{"formula": "δ′-NbN", "sg": "P63/mmc", "xc": "DFT-PBE", "remark": "doubtful", "Fermi velocity averaged over the Fermi surface [10⁵ m/s]": 4.556}
{"formula": "In2NAs", "sg": "P3m1", "xc": "r2SCAN+D3(BJ)", "remark": "doubtful", "Fermi velocity averaged over the Fermi surface [10⁵ m/s]": 3.661}
{"formula": "ScAlAs2", "sg": "P4/mmm", "xc": "DFT-PBE", "Fermi velocity averaged over the Fermi surface [10⁵ m/s]": 5.747}
{"formula": "TiS2", "sg": "P-3m1", "case": "+1.5% biaxial strain in the (0001) plane", "xc": "PBE+D3(BJ)", "Fermi velocity averaged over the Fermi surface [10⁵ m/s]": 2.997, "strain energy per atom [meV/atom]": 3.733, "average in-plane stress (tensile positive) [GPa]": 2.447}
{"formula": "ordered MnSe0.5Te0.5", "sg": "P-4m2", "case": "on the lattice of Zn2SeTe", "xc": "DFT-PBE", "Fermi velocity averaged over the Fermi surface [10⁵ m/s]": 2.413, "spin polarisation in the vicinity of the Fermi level [%]": -35.89, "highest spin magnetic moment among all atomic sites [Bohr magnetons]": 4.145}
{"formula": "Eu2CdZn", "sg": "P4/mmm", "case": "at 3 GPa", "xc": "RPBE", "Fermi velocity averaged over the Fermi surface [10⁵ m/s]": 5.395, "highest spin magnetic moment among all atomic sites [Bohr magnetons]": 6.955}
{"formula": "rock salt HfN", "xc": "WC", "remark": "doubtful", "Fermi velocity averaged over the Fermi surface [10⁵ m/s]": 11.09}
{"formula": "Ni3Si", "sg": "Pm-3m", "case": "+2.4% biaxial strain in the (111) plane", "xc": "DFT-PBEsol", "Fermi velocity averaged over the Fermi surface [10⁵ m/s]": 1.648, "strain energy per atom [meV/atom]": 16.37, "average in-plane stress (tensile positive) [GPa]": 10.13}
{"formula": "EuTe", "sg": "Fm-3m", "xc": "WC", "Fermi velocity averaged over the Fermi surface [10⁵ m/s]": 1.618, "highest spin magnetic moment among all atomic sites [Bohr magnetons]": 6.787, "lab value": "ordered moment 6.94 μB (NaCl type, for Eu, extrapolated to 0 K)"}
{"formula": "2H-Au", "xc": "DFT (LDA)", "Fermi velocity averaged over the Fermi surface [10⁵ m/s]": 12.24}
{"formula": "LiRuZn2", "sg": "Fm-3m", "case": "on the lattice of ScRuZn2", "xc": "DFT-PBEsol", "Fermi velocity averaged over the Fermi surface [10⁵ m/s]": 4.474}
{"formula": "AuInS2", "sg": "P3m1", "xc": "DFT (LDA)", "remark": "doubtful", "Fermi velocity averaged over the Fermi surface [10⁵ m/s]": 3.821}
{"formula": "SrBiSi2", "sg": "P4/mmm", "case": "at 0.5 GPa", "xc": "PBE+SOC", "remark": "doubtful", "Fermi velocity averaged over the Fermi surface [10⁵ m/s]": 5.223}
{"formula": "MoAg", "sg": "Cmmm", "case": "+2% uniaxial strain along [001], other dimensions held", "xc": "DFT (LDA)", "remark": "doubtful", "Fermi velocity averaged over the Fermi surface [10⁵ m/s]": 4.925}
{"formula": "PdSe", "sg": "P63/mmc", "case": "+2% uniaxial strain along [0001]", "xc": "SCAN", "Fermi velocity averaged over the Fermi surface [10⁵ m/s]": 4.380}
{"formula": "VNiCu", "sg": "Imm2", "case": "-1.5% uniaxial strain along [001]", "xc": "DFT-r2SCAN", "Fermi velocity averaged over the Fermi surface [10⁵ m/s]": 3.981}
{"formula": "ordered AlAs0.5Sb0.5", "sg": "P4/mmm", "case": "at 2 GPa", "xc": "TPSS", "remark": "doubtful", "Fermi velocity averaged over the Fermi surface [10⁵ m/s]": 6.186}
{"formula": "CuBiS2", "sg": "P3m1", "xc": "DFT-PBEsol", "remark": "doubtful", "Fermi velocity averaged over the Fermi surface [10⁵ m/s]": 3.911}
{"formula": "ordered Si0.5Ge0.5", "sg": "P63/mmc", "xc": "DFT-PBE", "Fermi velocity averaged over the Fermi surface [10⁵ m/s]": 11.78, "energy difference ΔE with respect to the Pmna phase [meV/atom]": 325.1}
{"formula": "NiAg3", "sg": "I4/mmm", "xc": "DFT-PBEsol", "Fermi velocity averaged over the Fermi surface [10⁵ m/s]": 5.480}
{"formula": "Heusler Co2FeGe", "sg": "Fm-3m", "xc": "DFT (LDA)", "Fermi velocity averaged over the Fermi surface [10⁵ m/s]": 2.145, "highest spin magnetic moment among all atomic sites [Bohr magnetons]": 2.632}
{"formula": "CoAgZn2", "sg": "P4/mmm", "case": "-1% biaxial strain in the (001) plane", "xc": "DFT-PBE", "Fermi velocity averaged over the Fermi surface [10⁵ m/s]": 4.489}
{"formula": "Mo", "sg": "P63/mmc", "xc": "PW91", "remark": "doubtful", "Fermi velocity averaged over the Fermi surface [10⁵ m/s]": 4.977}
{"formula": "CsCeO2", "sg": "P4/mmm", "xc": "DFT-PBE", "Fermi velocity averaged over the Fermi surface [10⁵ m/s]": 0.933, "highest spin magnetic moment among all atomic sites [Bohr magnetons]": 0.463}